Calculated properties

According to MACE-MPA-0 (machine-learned potential), the (101̄0) surface of Ga₃MnCa₃Ge₂ in P6̄2m, No. 189 (6.0 Å thick) has a surface formation energy of 0.8 J/m^2.
According to PET-OMAD-S (machine-learned potential), the (100) surface of C49 ZrSi₂ (7.3 Å thick) has a surface formation energy of 2.0 J/m^2.
According to r²SCAN, the (110) surface of VMnRuCo in F-43m (8.2 Å film) (remark: doubtful) has a surface formation energy of 2.5 J/m^2.
According to r²SCAN, the (112̄0) surface of BiZrHfSb in P3̄m1, No. 164 (6.2 Å thick) has a surface formation energy of 1.2 J/m^2.
According to GGA-PBEsol, the (100) surface of Na₅HCl₄ in I4/mmm, No. 139 (3.9 Å thick) has a surface formation energy of 0.3 J/m^2.
According to r²SCAN, the (010) surface of W₂TaZrC₄ in P2₁/m, No. 11 (7.8 Å thick) has a surface formation energy of 3.1 J/m^2.
According to CHGNet 0.3.0 (machine-learned potential), the (010) surface of VNbO₅ in P2₁/m, No. 11 (5.5 Å thick) has a surface formation energy of 0.3 J/m^2.
At the HISS level, the (100) surface of AgAuPdCa in I4̄m2, No. 119 (4.2 Å thick) (remark: doubtful: it includes the strain energy of another functional's geometry) shows a surface formation energy of 0.8 J/m^2.